Simulation summary

[SevenNet-l3i5 (machine-learned potential)] ordered Hf0.5Ti0.5O2 (space group Pmn21), (100) surface plane, t_film = 3.9 Å: E_surf = 0.42 J/m²
[DFT-LDA] ordered MgS0.25Se0.75 (space group R3m), (11-20) surface plane, t_film = 10.3 Å: conduction band minimum below the vacuum level = 3.63 eV